Computed values

Compound, Case, Functional, Remark, Mean energy of the third-lowest majority-spin Ta d level in the conduction band (above the valence band edge) [eV], Bottom of the third-lowest majority-spin Ta d level in the conduction band (above the valence band edge) [eV], Top of the third-lowest majority-spin Ta d level in the conduction band (above the valence band edge) [eV], Filling of the third-lowest majority-spin Ta d level in the conduction band [%], Share on Ta of the third-lowest majority-spin Ta d level in the conduction band [%]
β-Ga2O3 (C2/m) with Ta on 8.33% of the Ga sites (3.2×10²¹ cm⁻³), "periodic array of neutral dopants, site beside 6 O, at the undoped r2SCAN lattice, no spin-orbit coupling", TASK on r2SCAN geometries, "not checked against measurements; dopant states pin the Fermi level, so the carrier count is an estimate", 6.04, 6.00, 6.25, 0.0, 75
InGaZnO4 (R3m) with Ta on 25% of the Ga sites (3.1×10²¹ cm⁻³), "crystal with Ga and Zn in separate layers, periodic array of neutral dopants, at the undoped r2SCAN lattice, no spin-orbit coupling", HSE06 on r2SCAN geometries, "not checked against measurements; dopant states pin the Fermi level, so the carrier count is an estimate", 5.84, 5.52, 6.17, 0.0, 57